Simulation summary

- TeS2 [No. 5], carriers: electrons: a thermal average over PBEsol's bands (fitted to HSE06's, with spin-orbit coupling) electron conductivity effective mass (HSE06) 0.939 m₀